Computed values

According to PBEsol, the H adatom on the (111) surface of iridium (Ir) (Fm$\bar{3}$m, No. 225) (H in an hcp site at the close-packed B-type step (triangular microfacet) of unreconstructed vicinal (332), coordinated to 1 step-edge Ir and 2 terrace Ir, terrace width 12.5 Å, one H per 8.1 Å of step) (remark: not checked against measurements; on a coarse k-mesh; may be a saddle) has a site energy referenced to the most favourable position at the step of 0.24 eV.